First-principles data

RuCo2Ni (Cm, No. 8)
functional: OFR2
net magnetic moment: 0.88 μB/atom

Ti3Nb3Ir2 (Pmm2)
functional: DFT-PBEsol
formation energy: -0.54 eV/atom

PbSi7C3Ge5 (R3m, No. 160), at 8 GPa
functional: DFT-r2SCAN
lattice constant a: 3.604 Å
lattice constant c: 71.73 Å
density: 4.957 g/cm³
mean distance to the nearest neighbour: 2.101 Å
shortest distance from Si to its first shell of neighbours: 1.839 Å
longest distance from Si to its first shell of neighbours: 2.321 Å

ScBiO4 (Cmmm, No. 65), +0.5% biaxial strain in the (010) plane
functional: DFT-HSE06
volume: 12.9 Å³/atom

ZnScBi (P4/nmm, No. 129)
functional: DFT-PBEsol
density of states within about 0.2 eV of the Fermi level: 0.608 states/eV per atom

Ta4WMo3 (Fmmm, No. 69)
functional: DFT-r2SCAN
density of states within about 0.4 eV of the Fermi level: 0.767 states/eV per atom
energy relative to the Pmmm order: 0.504 meV/atom

Ti2Cu3Al (Cmmm, No. 65)
functional: DFT-r2SCAN
remark: without LO-TO splitting
highest zone-center phonon frequency: 326 cm-1

BeCu2GeSe4 (I-42m)
functional: PET-OMAD-S (machine-learned potential)
remark: without LO-TO splitting
highest zone-center phonon frequency: 501 cm-1

InSb3Se2Te4 (Imm2, No. 44)
functional: DFT-r2SCAN
density of states within about 0.2 eV of the Fermi level: 0.465 states/eV per atom

Bi6WO12 (R-3, No. 148)
functional: PET-OMat-S (machine-learned potential)
elastic constant C44: 28.93 GPa
Poisson's ratio (Hill average): 0.313
longitudinal speed of sound in a polycrystal: 3.589 km/s
transverse speed of sound in a polycrystal: 1.874 km/s
elastic Debye temperature: 248.9 K

Co2S (Cmcm, No. 63), +3% shear strain between [001] and [100]
functional: DFT (LDA)
density of states within about 0.2 eV of the Fermi level: 0.978 states/eV per atom

Ta4BC (P4/mbm, No. 127)
functional: DFT-PBEsol
elastic constant C33: 454.1 GPa
elastic constant C44: 155.8 GPa
Poisson's ratio (Hill average): 0.240
longitudinal speed of sound in a polycrystal: 5.640 km/s
transverse speed of sound in a polycrystal: 3.300 km/s
elastic Debye temperature: 462.9 K

CdZn4S2Se3 (Imm2, No. 44)
functional: DFT-PBEsol
remark: doubtful
static dielectric constant: 10.1

Cu4Zn3 (I4/mmm, No. 139)
functional: DFT-PBEsol
lowest optical phonon at the zone centre (negative if imaginary): 89.65 cm⁻¹

Ge3Pb4C5 (P3m1, No. 156)
functional: DFT-r2SCAN
volume: 17.9 Å³/atom

LiMnPO (Pmma, No. 51)
functional: r2SCAN-L
computed band gap: 0.00 eV